DFT results

Q: What does r2SCAN-L give for Rh substituting for In in 3R-copper indium oxide (on 1 of 7 sublattice sites) (remark: doubtful: it includes the strain energy of another functional's geometry)?
A: The substitution energy is 1.98 eV.

Q: What does MACE-MPA-0 (machine-learned potential) give for W substituting for Ti in TiPd2Au4 in C2/m (1 in 4)?
A: The substitution energy is 2.91 eV.